Task: estimate the rev-vdW-DF2 result for the Ga_Pt defect in La₂Pt₆PdB (space group No. 166) (1 in 24).
Answer: density of states within about 0.4 eV of the Fermi energy 0.470 states/eV per atom

Task: estimate the LDA result for Y₂Ag₂Mg₂Ga (space group No. 8).
Answer: density of states within about 0.4 eV of the Fermi energy 0.658 states/eV per atom

Task: estimate the BEEF-vdW result for the Lu_Y defect in YPt₂Cu (space group No. 139) (1 in 8).
Answer: density of states within about 0.4 eV of the Fermi energy 0.340 states/eV per atom

Q: What does PBEsol give for the neutral Vac_Ir defect in ZrIrIn₅ (space group No. 123) (28-atom cell)?
A: The density of states within about 0.4 eV of the Fermi energy is 0.456 states/eV per atom.

Task: estimate the vdW-DF2 result for Mg₂Ga₉Al (space group No. 123).
Answer: density of states within about 0.4 eV of the Fermi energy 0.381 states/eV per atom

Q: What does LDA give for a neutral Al vacancy in TiAlN2 (space group I-42d) (32-atom cell)?
A: The density of states within about 0.4 eV of the Fermi energy is 0.428 states/eV per atom.

Task: estimate the r2SCAN result for the Ge_Al defect (12-fold site) in Mn₂CoAl₃ (space group No. 123) (1 in 12).
Answer: density of states within about 0.4 eV of the Fermi energy 0.432 states/eV per atom, degree of spin polarisation around E_F -21.55 %, net spin magnetization integrated over the cell 20.81 μ_B and largest local magnetic moment (spin contribution) 2.889 μ_B

Q: What does PBEsol give for the O_C defect (site 1 of 4) in Ta₅Nb₃C₈ (space group No. 166) (12.5% O)?
A: The density of states within about 0.4 eV of the Fermi energy is 0.354 states/eV per atom.